Calculated properties

compound	space group	case	functional	remark	result
a-InGaZnO4 (cooling rate 270 K/ps)	-	In atom (bonded to 5 O at 2.09 to 2.19 Å), defect-free, melt-quenched sample 5	r2SCAN with semicore states	such values missed their lab check, which had only other elements; a learned potential made the glass; the sign means little, as η is near 1	quadrupole coupling C_Q of ¹¹⁵In -214 MHz
H-covered Ge(001)-2×1	-	reaction SiH4(g) + H* → SiH3* + H2(g) (exchange with a surface group; the molecule's Si atom gives one of its own H atoms to the leaving group, and takes the surface's) at a surface Ge atom, 2.56 nm² cell	r2SCAN+rVV10	-	Si-Ge distance at the transition state (a bond that the reaction forms) 3.71 Å; Si-H distance at the transition state (a bond that the reaction forms) 2.83 Å; H-H distance at the transition state (a bond that the reaction forms) 1.15 Å; Si-H distance at the transition state (a bond that the reaction breaks, shorter of two) 1.52 Å; Si-H distance at the transition state (a bond that the reaction breaks, longer of two) 1.65 Å; Ge-H distance at the transition state (a bond that the reaction breaks) 1.54 Å
aqueous conversion of [Ru(C6H6NO6)(H2O)2] (octahedral, doublet, ligand bound by 1 amine N and 3 carboxyl O) to [Ru(C6H6NO6)(H2O)3] (octahedral, doublet, ligand bound by 1 amine N and 2 carboxyl O)	-	balanced by liquid water; ligand, in any protonation state: nitrilotriacetate	PBE0-D3(BJ)/SMD//B3LYP-D4 with no outer waters	not checked against measurements	standard Gibbs energy change at 25 °C 33.4 kJ/mol
diamond cubic Si	Fd-3m	Be on Si's site, net spin 1 μB at charge -1 and 0 μB at charge -2	DD-r2SCAN	such values missed their lab check	vertical emission energy if radiative (electron capture at charge -1) 0.58 eV; vertical photoionization energy (hole release from charge -1) 0.57 eV
bare Ru(0001)	-	reaction [C2H3O2]* + Ru(C6H6)(chd) → [C2H3O2]Ru(C6H6)* + chd (Ru(C6H6)(chd) = (benzene)(1,3-cyclohexadiene)ruthenium) at a full inhibitor layer of acetic acid (bound by AcOH → C2H3O2* + ½ H2; 7.6 per nm²), less one molecule per cell,, 1.57 nm² cell, gas at 10 Pa	transition-state theory on rev-vdW-DF2//r2SCAN+rVV10	not checked against measurements; from a constrained structure, not a true saddle; with estimated vibrations	log10 of the net rate per site in s⁻¹, ignoring competing reactions (150 °C) -30.1; log10 of the net rate per site in s⁻¹, ignoring competing reactions (250 °C) -24.5; log10 of the net rate per site in s⁻¹, ignoring competing reactions (350 °C) -20.7
a-GaZnO (Ga:Zn = 5:1)	-	O atom (bonded to 3 Ga at 1.78 to 2.11 Å), defect-free, melt-quenched sample 1	r²SCAN	such values missed their lab check; a learned potential made the glass	quadrupole coupling C_Q of ¹⁷O 5.26 MHz; field-gradient asymmetry η 0.79
a-InZnO (In:Zn = 1:3)	-	O atom (bonded to 2 In and 2 Zn at 1.90 to 2.18 Å), defect-free, melt-quenched sample 3	HSE06 on r2SCAN geometries	such values missed their lab check; a learned potential made the glass; the sign means little, as η is near 1	quadrupole coupling C_Q of ¹⁷O -2.13 MHz
F_O in amorphous In-Ga-Zn-O (In:Ga:Zn = 3:1:2)	-	charge -1, as a fluoride ion, with two electrons trapped near it, with F bonded to In at 2.08 Å, In at 2.43 Å	r²SCAN	a learned potential made the glass; in a larger cell the conduction band may take its electrons; the ion has left its site, so it's more like an interstitial near a neutral vacancy	highest harmonic wavenumber of the defect's atoms, with the host held 385 cm-1; Bader charge of that F -0.80 e